Calculated properties

Within r²SCAN+rVV10, the reaction SiMe3(NMe2) → SiMe3* + NMe2* (dissociative adsorption) on adsorbate-free Pt(111) (surface cell area 1.07 nm²) (remark: its electronic state is in doubt) is found to have a Bader charge on the reacting Pt atom in the transition state of 0.20 e, a Bader charge on the reacting Si atom in the transition state of 2.66 e and a Bader charge on the reacting N atom in the transition state of -1.05 e.